Simulation summary

PRu2Zn [P4/mmm]; SCAN; density of states within about 0.2 eV of the Fermi level 0.557 states/eV per atom; mean Fermi velocity 4.089 10⁵ m/s